| formula | case | method | remark | dispersion (1 s.d.) of oxygen 1s core-level shifts among 24 sites [eV] |
|---|---|---|---|---|
| amorphous InGaZnO4 of low density (5.53 g/cm³) | O atom (of those within 4 Å) whose 1s level changes most at an O vacancy holding one H (charge +1) | HSE06 ΔSCF on r²SCAN geometries | not checked against measurements; a learned potential made the glass; some sites aren't minima in HSE06; some sites include a lasting rearrangement of the glass | 0.54 |